Computed values

Si2GeO6 (C2) by DFT (LDA) (remark: doubtful: it includes the strain energy of another functional's geometry) -> ΔH_mix relative to SiO2 (P3221) and GeO2 (P3221) 10.15 meV atom⁻¹